First-principles data

We ran r2SCAN+U on Tl2Cd3PuF12 [R-3m] and found that its Pu local moment is 3.50 μB.
We ran DFT-r2SCAN on Eu2RhH7 [C2/c] and found that its Rh local moment is 0.06 μB.
We ran r2SCAN+rVV10 on FeAgSb6 [C2/m] and found that its Fe local moment is 0.81 μB.
When Na3CrPu2Se6 [C2/m] is calculated with DFT-r2SCAN, the Cr local moment is 3.11 μB and the Pu local moment is 4.81 μB.